Calculated properties

Pb2ZnCoGe2O8 (space group P3) was studied in r2SCAN+U (remark: the magnetic order is undecided), where its magnetic moment equals 0.2 μB per atom.